Formula, Symmetry, Method, V/N [A^3/atom]
YHfRu₂, "P4/mmm, #123", r²SCAN, 18.0
K₂LiBiCl₆, "P2₁/c, #14", r2SCAN+rVV10, 26.4